Computed values

[DFT-PBEsol] Pd9Co2Mn in P4/mmm: polycrystalline transverse sound velocity = 2.593 km s⁻¹, Debye characteristic temperature from elastic data = 359.8 K
[PET-OMat-S (machine-learned potential)] Mg2CdZnS4 in P1: polycrystalline transverse sound velocity = 2.598 km s⁻¹, Debye characteristic temperature from elastic data = 304.8 K
[MACE-MPA-0 (machine-learned potential)] Ga2ZnIr2Co2Fe in Imma: polycrystalline transverse sound velocity = 2.513 km s⁻¹, Debye characteristic temperature from elastic data = 356.0 K
[DFT-PBEsol] Ga6MoNb in P4/mmm, constrained to the NbMoAl6 lattice: polycrystalline transverse sound velocity = 2.927 km s⁻¹, Debye characteristic temperature from elastic data = 391.5 K